Calculated properties

ordered Ge0.5Si0.5C (P3m1, trigonal), (0001) face by r2SCAN (remark: may be polar) => E_surf 3.5 J m⁻²
NbZn2Ga (P42/mmc, tetragonal) by r2SCAN => theoretical density 8.14 g/cm^3, E_compound − E_competing phases -25 meV atom⁻¹, cohesive energy of the solid 3.37 eV per atom, density of states at the Fermi energy 0.21 per eV per atom
PdSb (I4/m), no spin by r2SCAN => calculated band gap 0.0 eV; vs experiment: PdSb (B8_1, P63/mmc): band gap 0 eV (a metal, no gap)
hexagonal neodymium trihydroxide by r2SCAN => theoretical density 4.84 g/cm^3, E_compound − E_competing phases -53 meV atom⁻¹; vs experiment: density 4.95 g/cm³
sillenite-type Bi12GeO20 by HSE06 => calculated minimum direct band gap 4.03 eV, theoretical density 9.04 g/cm^3, E_compound − E_competing phases -5 meV atom⁻¹; vs experiment: density 9230 kg/m³ (cubic, single crystal)
TlPbCuSiO4 (Pc, monoclinic) by Boltzmann equation in the hybrid HSE06 (remark: relaxed again to a c axis 6% longer than its try's) => off-diagonal share of the phonon thermal conductivity at room temperature calculated with HSE06 52 %, ratio of largest to smallest principal lattice thermal conductivity at room temperature from the phonon Boltzmann equation at the HSE06 level 1.84, lattice thermal conductivity along the least conductive direction at room temperature (BTE, HSE06) 0.31 W m⁻¹ K⁻¹, mean fractional phonon linewidth ⟨Γ/ω⟩ at room temperature from HSE06 7.0 %, orientationally averaged κph at room temperature from the BTE with HSE06 force constants 0.47 W m⁻¹ K⁻¹
lead hafnium oxide (R-3, rhombohedral) by HSE06 => formation enthalpy -2.6 eV per atom
sulvanite-type copper vanadium telluride, temperature: 300, mass of: V, mass: 181.0 by Boltzmann equation in r2SCAN, with V's mass set to 181 => Tr(κph)/3 at room temperature from the phonon Boltzmann equation at the r2SCAN level, with one atomic species assigned a different mass 5.79 W m⁻¹ K⁻¹, phonon thermal conductivity κph in the highest-κ direction at room temperature, from the Boltzmann equation with r2SCAN and a modified mass for one element 5.79 W m⁻¹ K⁻¹, r2SCAN BTE phonon thermal conductivity κph in the direction of poorest heat conduction at room temperature, with one element assigned a different mass 5.79 W m⁻¹ K⁻¹, r2SCAN-BTE phonon thermal conductivity anisotropy factor (highest/lowest direction) at room temperature after changing the atomic mass of one element 1.00, κ_lat (avg., isotopically pure, 300 K, r2SCAN-BTE, mass of one element modified) 5.86 W m⁻¹ K⁻¹, average frequency-normalised phonon broadening at room temperature from Boltzmann transport in r2SCAN with a modified mass for one element 1.11 %